We ran HSE06 hybrid DFT on the Sr_{Ga} defect in GaN (charge +1, spin 1, about Cs symmetry, nucleus: Ga with 4 N at 1.93 to 1.95 Å, 3.33 Å from the atom with the most spin, mean of 2 alike) (remark: the isotropic part lacks core polarization) and found that its ⁶⁹Ga principal hyperfine coupling constant (smallest in magnitude) is -4.07 MHz, its gallium-69 hyperfine parameter along the principal axis of second-strongest coupling is -4.79 MHz and its gallium-69 hyperfine parameter along the principal axis of strongest coupling is -5.06 MHz.